DFT results

Crystal & System & Theory & Remark & Result \\
\hline
amorphous InGaZnO4 (cooled at 270 K/ps) & Ga atom (bonded to 4 O at 1.80 to 1.88 Å), defect-free, quenched sample 8 & r2SCAN with semicore states & such values missed their lab check; a learned potential made the glass & C_Q(⁷¹Ga) -17.7 MHz \\
amorphous In-Ga-Zn oxide (In:Ga:Zn = 1:3:2) & Ga atom (bonded to 4 O; to 5 O without the defect; 3.23 Å from the defect) at an O vacancy (charge +2; the missing O was bonded to 1 In, 1 Ga and 1 Zn; nearest metals In at 2.4 Å, Zn at 2.4 Å, Ga at 3.2 Å, Ga at 3.3 Å and In at 3.4 Å) & DFT-r2SCAN & such values missed their lab check; a learned potential made the glass; includes a lasting rearrangement of the glass & C_Q(⁷¹Ga) 15.8 MHz; quadrupolar asymmetry 0.84 \\